Relaxed structures from a DFT study of CH3CHCHC(CH3)O adsorbed on Al/Cu-terminated η2-CuAl(001) (axes b < c < a)

They can include metastable forms and reference structures, such as a clean host or a free molecule. Learned potentials proposed many of the starting structures, and made any amorphous part.

A slab (Al60C5Cu55H8O), relaxed in rev-vdW-DF2 with the first 80 atoms held:
129
Lattice="11.861 0 0 -5.7262 10.3872 0 0 0 27.5" pbc="T T F"
Al 3.222 1.439 6
Cu 5.719 1.651 6.026
Al -0.295 3.516 6
Cu 2.202 3.728 6.026
Al 8.048 5.594 6
Cu -1.315 5.806 6.026
Al 4.531 7.671 6
Cu 7.028 7.883 6.026
Al 1.013 9.749 6
Cu 3.511 9.961 6.026
Al 8.217 1.863 6.053
Al 4.699 3.94 6.053
Al 1.182 6.018 6.053
Al -2.335 8.095 6.053
Al 6.008 10.173 6.053
Cu 1.074 1.818 7.314
Cu 9.417 3.895 7.314
Cu 5.9 5.973 7.314
Cu 2.382 8.05 7.314
Cu -1.135 10.128 7.314
Cu 10.333 1.429 7.399
Cu 6.815 3.507 7.399
Cu 3.298 5.584 7.399
Cu -0.219 7.662 7.399
Cu -3.737 9.739 7.399
Al 5.745 1.694 8.638
Al 2.228 3.772 8.638
Al -1.29 5.849 8.638
Al 7.054 7.926 8.638
Al 3.536 10.004 8.638
Al 2.954 0.985 8.86
Al -0.563 3.063 8.86
Al 7.78 5.14 8.86
Al 4.263 7.217 8.86
Al 0.745 9.295 8.86
Al 0.163 0.276 9.083
Al 8.507 2.353 9.083
Al 4.989 4.431 9.083
Al 1.472 6.508 9.083
Al -2.046 8.586 9.083
Cu 7.436 0.541 10.321
Cu 3.919 2.618 10.321
Cu 0.401 4.696 10.321
Cu -3.116 6.773 10.321
Cu 5.227 8.851 10.321
Cu 4.834 0.152 10.406
Cu 1.317 2.229 10.406
Cu -2.201 4.307 10.406
Cu 6.143 6.384 10.406
Cu 2.625 8.462 10.406
Al 9.552 0.107 11.668
Cu 0.189 0.319 11.694
Al 2.686 0.531 11.72
Al 6.035 2.185 11.668
Cu 8.532 2.397 11.694
Al -0.832 2.608 11.72
Al 2.517 4.262 11.668
Cu 5.015 4.474 11.694
Al 7.512 4.686 11.72
Al -1 6.34 11.668
Cu 1.497 6.551 11.694
Al 3.995 6.763 11.72
Al -4.518 8.417 11.668
Cu -2.02 8.629 11.694
Al 0.477 8.841 11.72
Cu 7.404 0.486 12.982
Cu 3.886 2.564 12.982
Cu 0.369 4.641 12.982
Cu -3.148 6.718 12.982
Cu 5.195 8.796 12.982
Cu 4.802 0.097 13.067
Cu 1.284 2.175 13.067
Cu -2.233 4.252 13.067
Cu 6.111 6.33 13.067
Cu 2.593 8.407 13.067
Al 0.214 0.362 14.305
Al 8.557 2.44 14.305
Al 5.04 4.517 14.305
Al 1.523 6.595 14.305
Al -1.995 8.672 14.305
Al 5.789 1.763 14.534
Al 2.267 3.835 14.528
Al -1.254 5.925 14.53
Al 7.101 7.955 14.573
Al 3.537 10.037 14.592
Al 2.976 1.031 14.738
Al -0.529 3.116 14.741
Al 4.276 7.221 14.672
Al 0.739 9.36 14.749
Al 7.835 5.173 14.753
Cu 10.279 1.298 16.023
Cu 5.481 9.249 16.042
Cu 6.728 3.382 16.07
Cu 3.205 5.435 16.058
Cu -0.289 7.523 16.069
Cu -3.847 9.625 16.067
Cu 7.733 0.978 16.203
Cu 4.175 3.061 16.184
Cu 0.658 5.136 16.182
Cu -2.885 7.246 16.22
Al 8.924 3.073 17.106
Al 5.425 5.2 17.112
Al 1.94 7.285 17.105
Cu 4.359 7.378 17.111
Al -1.603 9.318 17.072
Cu 3.023 1.129 17.229
Cu -0.49 3.201 17.244
Cu 0.891 9.467 17.247
Al 5.531 1.311 17.305
Al 1.945 3.309 17.262
Cu 7.853 5.339 17.256
Al -1.532 5.47 17.299
Al 0.458 0.838 17.415
Al 6.824 7.681 17.575
Al 3.495 9.749 17.565
O 6.833 8.415 19.227
C 4.294 10.11 19.411
C 11.467 0.143 19.495
C -5.016 9.681 19.599
H -2.867 9.822 19.674
H 9.178 1.708 19.774
H 4.221 9.094 19.846
H -0.229 1.127 19.955
H 8.089 0.377 20.213
C 9.144 0.693 20.213
C -3.747 10.133 20.26
H 2.014 0.831 20.422
H -3.681 9.626 21.238
H 9.475 0.784 21.263

A slab (Al60C5Cu55H8O), relaxed in rev-vdW-DF2 with the first 80 atoms held:
129
Lattice="11.861 0 0 -5.7262 10.3872 0 0 0 27.5" pbc="T T F"
Al 3.222 1.439 6
Cu 5.719 1.651 6.026
Al -0.295 3.516 6
Cu 2.202 3.728 6.026
Al 8.048 5.594 6
Cu -1.315 5.806 6.026
Al 4.531 7.671 6
Cu 7.028 7.883 6.026
Al 1.013 9.749 6
Cu 3.511 9.961 6.026
Al 8.217 1.863 6.053
Al 4.699 3.94 6.053
Al 1.182 6.018 6.053
Al -2.335 8.095 6.053
Al 6.008 10.173 6.053
Cu 1.074 1.818 7.314
Cu 9.417 3.895 7.314
Cu 5.9 5.973 7.314
Cu 2.382 8.05 7.314
Cu -1.135 10.128 7.314
Cu 10.333 1.429 7.399
Cu 6.815 3.507 7.399
Cu 3.298 5.584 7.399
Cu -0.219 7.662 7.399
Cu -3.737 9.739 7.399
Al 5.745 1.694 8.638
Al 2.228 3.772 8.638
Al -1.29 5.849 8.638
Al 7.054 7.926 8.638
Al 3.536 10.004 8.638
Al 2.954 0.985 8.86
Al -0.563 3.063 8.86
Al 7.78 5.14 8.86
Al 4.263 7.217 8.86
Al 0.745 9.295 8.86
Al 0.163 0.276 9.083
Al 8.507 2.353 9.083
Al 4.989 4.431 9.083
Al 1.472 6.508 9.083
Al -2.046 8.586 9.083
Cu 7.436 0.541 10.321
Cu 3.919 2.618 10.321
Cu 0.401 4.696 10.321
Cu -3.116 6.773 10.321
Cu 5.227 8.851 10.321
Cu 4.834 0.152 10.406
Cu 1.317 2.229 10.406
Cu -2.201 4.307 10.406
Cu 6.143 6.384 10.406
Cu 2.625 8.462 10.406
Al 9.552 0.107 11.668
Cu 0.189 0.319 11.694
Al 2.686 0.531 11.72
Al 6.035 2.185 11.668
Cu 8.532 2.397 11.694
Al -0.832 2.608 11.72
Al 2.517 4.262 11.668
Cu 5.015 4.474 11.694
Al 7.512 4.686 11.72
Al -1 6.34 11.668
Cu 1.497 6.551 11.694
Al 3.995 6.763 11.72
Al -4.518 8.417 11.668
Cu -2.02 8.629 11.694
Al 0.477 8.841 11.72
Cu 7.404 0.486 12.982
Cu 3.886 2.564 12.982
Cu 0.369 4.641 12.982
Cu -3.148 6.718 12.982
Cu 5.195 8.796 12.982
Cu 4.802 0.097 13.067
Cu 1.284 2.175 13.067
Cu -2.233 4.252 13.067
Cu 6.111 6.33 13.067
Cu 2.593 8.407 13.067
Al 0.214 0.362 14.305
Al 8.557 2.44 14.305
Al 5.04 4.517 14.305
Al 1.523 6.595 14.305
Al -1.995 8.672 14.305
Al 5.79 1.763 14.534
Al 2.267 3.835 14.528
Al -1.254 5.926 14.53
Al 7.101 7.957 14.571
Al 3.535 10.034 14.597
Al 2.976 1.031 14.74
Al -0.53 3.117 14.739
Al 4.276 7.221 14.672
Al 0.738 9.36 14.75
Al 7.835 5.172 14.752
Cu 10.281 1.298 16.019
Cu 5.48 9.25 16.04
Cu 6.728 3.381 16.07
Cu 3.205 5.435 16.057
Cu -0.289 7.524 16.07
Cu -3.849 9.626 16.069
Cu 7.736 0.977 16.206
Cu 4.175 3.06 16.185
Cu 0.658 5.137 16.181
Cu -2.885 7.246 16.219
Al 8.926 3.074 17.103
Al 5.423 5.198 17.111
Al 1.94 7.284 17.106
Cu 4.356 7.378 17.111
Al -1.604 9.319 17.073
Cu 3.022 1.129 17.232
Cu -0.491 3.204 17.241
Cu 0.893 9.467 17.25
Al 5.531 1.31 17.307
Al 1.944 3.309 17.263
Cu 7.853 5.338 17.254
Al -1.531 5.472 17.299
Al 0.456 0.842 17.423
Al 6.82 7.676 17.561
Al 3.502 9.743 17.578
O 6.819 8.408 19.211
C 4.293 10.197 19.406
C 11.491 0.167 19.483
C -5.019 9.665 19.601
H 9.474 0.733 19.677
H -2.87 9.738 19.713
H -0.158 1.131 19.966
H 4.374 8.126 20.137
C -3.749 10.085 20.282
H 2.043 0.783 20.433
H 2.827 8.946 20.438
C 3.919 9.092 20.41
H -3.716 9.588 21.266
H 4.254 9.339 21.433

A slab (Al60C5Cu55H8O), relaxed in rev-vdW-DF2 with the first 80 atoms held:
129
Lattice="11.861 0 0 -5.7262 10.3872 0 0 0 27.5" pbc="T T F"
Al 3.222 1.439 6
Cu 5.719 1.651 6.026
Al -0.295 3.516 6
Cu 2.202 3.728 6.026
Al 8.048 5.594 6
Cu -1.315 5.806 6.026
Al 4.531 7.671 6
Cu 7.028 7.883 6.026
Al 1.013 9.749 6
Cu 3.511 9.961 6.026
Al 8.217 1.863 6.053
Al 4.699 3.94 6.053
Al 1.182 6.018 6.053
Al -2.335 8.095 6.053
Al 6.008 10.173 6.053
Cu 1.074 1.818 7.314
Cu 9.417 3.895 7.314
Cu 5.9 5.973 7.314
Cu 2.382 8.05 7.314
Cu -1.135 10.128 7.314
Cu 10.333 1.429 7.399
Cu 6.815 3.507 7.399
Cu 3.298 5.584 7.399
Cu -0.219 7.662 7.399
Cu -3.737 9.739 7.399
Al 5.745 1.694 8.638
Al 2.228 3.772 8.638
Al -1.29 5.849 8.638
Al 7.054 7.926 8.638
Al 3.536 10.004 8.638
Al 2.954 0.985 8.86
Al -0.563 3.063 8.86
Al 7.78 5.14 8.86
Al 4.263 7.217 8.86
Al 0.745 9.295 8.86
Al 0.163 0.276 9.083
Al 8.507 2.353 9.083
Al 4.989 4.431 9.083
Al 1.472 6.508 9.083
Al -2.046 8.586 9.083
Cu 7.436 0.541 10.321
Cu 3.919 2.618 10.321
Cu 0.401 4.696 10.321
Cu -3.116 6.773 10.321
Cu 5.227 8.851 10.321
Cu 4.834 0.152 10.406
Cu 1.317 2.229 10.406
Cu -2.201 4.307 10.406
Cu 6.143 6.384 10.406
Cu 2.625 8.462 10.406
Al 9.552 0.107 11.668
Cu 0.189 0.319 11.694
Al 2.686 0.531 11.72
Al 6.035 2.185 11.668
Cu 8.532 2.397 11.694
Al -0.832 2.608 11.72
Al 2.517 4.262 11.668
Cu 5.015 4.474 11.694
Al 7.512 4.686 11.72
Al -1 6.34 11.668
Cu 1.497 6.551 11.694
Al 3.995 6.763 11.72
Al -4.518 8.417 11.668
Cu -2.02 8.629 11.694
Al 0.477 8.841 11.72
Cu 7.404 0.486 12.982
Cu 3.886 2.564 12.982
Cu 0.369 4.641 12.982
Cu -3.148 6.718 12.982
Cu 5.195 8.796 12.982
Cu 4.802 0.097 13.067
Cu 1.284 2.175 13.067
Cu -2.233 4.252 13.067
Cu 6.111 6.33 13.067
Cu 2.593 8.407 13.067
Al 0.214 0.362 14.305
Al 8.557 2.44 14.305
Al 5.04 4.517 14.305
Al 1.523 6.595 14.305
Al -1.995 8.672 14.305
Al 2.275 3.851 14.518
Al -1.251 5.918 14.523
Al 7.096 7.996 14.525
Al 3.578 10.071 14.524
Al 5.77 1.734 14.577
Al 2.954 1.041 14.74
Al 4.291 7.251 14.737
Al 0.788 9.32 14.729
Al -0.536 3.114 14.751
Al 7.809 5.188 14.751
Cu 6.696 3.402 16.048
Cu 10.243 1.296 16.062
Cu 4.191 3.025 16.135
Cu 3.248 5.426 16.07
Cu -0.308 7.521 16.063
Cu -3.815 9.595 16.071
Cu 7.661 0.985 16.152
Cu 0.658 5.12 16.158
Cu -2.858 7.218 16.179
Cu 5.486 9.286 16.167
Al 0.586 0.989 17.114
Al 8.883 3.055 17.124
Al 1.89 7.197 17.109
Al -1.595 9.349 17.12
Cu 3.056 1.146 17.233
Cu 7.861 5.274 17.245
Cu 4.335 7.365 17.213
Al 6.77 7.446 17.244
Cu 0.842 9.448 17.209
Cu -0.482 3.212 17.255
Al 2.021 3.388 17.291
Al -1.527 5.453 17.29
Al 3.299 9.63 17.29
Al 5.574 1.41 17.589
Al 5.302 4.971 17.559
O 5.966 1.827 19.249
H 4.301 3.716 19.538
C 5.045 4.534 19.54
H 8.615 1.631 19.682
C 6.76 2.733 19.852
H 3.579 6.111 19.945
C 6.352 4.028 19.995
C 4.538 5.735 20.338
H 5.254 6.574 20.305
C 8.024 2.178 20.439
H 7.025 4.718 20.514
H 8.648 2.968 20.878
H 7.779 1.44 21.223
H 4.385 5.476 21.401

A slab (Al60C5Cu55H8O), relaxed in rev-vdW-DF2 with the first 80 atoms held:
129
Lattice="11.861 0 0 -5.7262 10.3872 0 0 0 27.5" pbc="T T F"
Al 3.222 1.439 6
Cu 5.719 1.651 6.026
Al -0.295 3.516 6
Cu 2.202 3.728 6.026
Al 8.048 5.594 6
Cu -1.315 5.806 6.026
Al 4.531 7.671 6
Cu 7.028 7.883 6.026
Al 1.013 9.749 6
Cu 3.511 9.961 6.026
Al 8.217 1.863 6.053
Al 4.699 3.94 6.053
Al 1.182 6.018 6.053
Al -2.335 8.095 6.053
Al 6.008 10.173 6.053
Cu 1.074 1.818 7.314
Cu 9.417 3.895 7.314
Cu 5.9 5.973 7.314
Cu 2.382 8.05 7.314
Cu -1.135 10.128 7.314
Cu 10.333 1.429 7.399
Cu 6.815 3.507 7.399
Cu 3.298 5.584 7.399
Cu -0.219 7.662 7.399
Cu -3.737 9.739 7.399
Al 5.745 1.694 8.638
Al 2.228 3.772 8.638
Al -1.29 5.849 8.638
Al 7.054 7.926 8.638
Al 3.536 10.004 8.638
Al 2.954 0.985 8.86
Al -0.563 3.063 8.86
Al 7.78 5.14 8.86
Al 4.263 7.217 8.86
Al 0.745 9.295 8.86
Al 0.163 0.276 9.083
Al 8.507 2.353 9.083
Al 4.989 4.431 9.083
Al 1.472 6.508 9.083
Al -2.046 8.586 9.083
Cu 7.436 0.541 10.321
Cu 3.919 2.618 10.321
Cu 0.401 4.696 10.321
Cu -3.116 6.773 10.321
Cu 5.227 8.851 10.321
Cu 4.834 0.152 10.406
Cu 1.317 2.229 10.406
Cu -2.201 4.307 10.406
Cu 6.143 6.384 10.406
Cu 2.625 8.462 10.406
Al 9.552 0.107 11.668
Cu 0.189 0.319 11.694
Al 2.686 0.531 11.72
Al 6.035 2.185 11.668
Cu 8.532 2.397 11.694
Al -0.832 2.608 11.72
Al 2.517 4.262 11.668
Cu 5.015 4.474 11.694
Al 7.512 4.686 11.72
Al -1 6.34 11.668
Cu 1.497 6.551 11.694
Al 3.995 6.763 11.72
Al -4.518 8.417 11.668
Cu -2.02 8.629 11.694
Al 0.477 8.841 11.72
Cu 7.404 0.486 12.982
Cu 3.886 2.564 12.982
Cu 0.369 4.641 12.982
Cu -3.148 6.718 12.982
Cu 5.195 8.796 12.982
Cu 4.802 0.097 13.067
Cu 1.284 2.175 13.067
Cu -2.233 4.252 13.067
Cu 6.111 6.33 13.067
Cu 2.593 8.407 13.067
Al 0.214 0.362 14.305
Al 8.557 2.44 14.305
Al 5.04 4.517 14.305
Al 1.523 6.595 14.305
Al -1.995 8.672 14.305
Al 5.778 1.768 14.521
Al -1.227 5.937 14.507
Al 7.111 8.003 14.511
Al 3.577 10.097 14.5
Al 2.251 3.804 14.58
Al 3.004 1.015 14.749
Al -0.565 3.117 14.732
Al 7.808 5.199 14.755
Al 4.307 7.304 14.84
Al 0.783 9.335 14.756
Cu 3.197 5.476 16.01
Cu 10.261 1.278 16.073
Cu 6.741 3.36 16.053
Cu -0.276 7.506 16.088
Cu -3.823 9.609 16.078
Cu 7.684 0.972 16.161
Cu 4.155 3.075 16.195
Cu 0.693 5.116 16.169
Cu -2.852 7.21 16.157
Cu 5.483 9.28 16.187
Al 5.407 5.164 17.043
Al 0.619 1.042 17.134
Al 8.935 3.062 17.11
Al -1.616 9.3 17.104
Cu -0.453 3.219 17.21
Al -1.515 5.447 17.235
Al 3.264 9.553 17.213
Cu 3.05 1.167 17.254
Al 5.516 1.304 17.297
Cu 7.865 5.293 17.258
Al 6.834 7.538 17.283
Cu 0.845 9.413 17.265
Al 1.848 7.086 17.444
Cu 4.342 7.348 17.427
Al 2.084 3.504 17.598
O 2.335 4.303 19.206
C 3.836 6.856 19.4
H 4.355 5.894 19.544
C 1.742 5.402 19.64
C 2.378 6.642 19.61
H -0.243 4.566 19.669
H 1.829 7.456 20.101
H 5.474 8.066 20.189
H 3.912 8.902 20.165
C 0.394 5.236 20.271
C 4.393 7.923 20.337
H -0.117 6.196 20.427
H 0.532 4.749 21.251
H 4.225 7.656 21.398
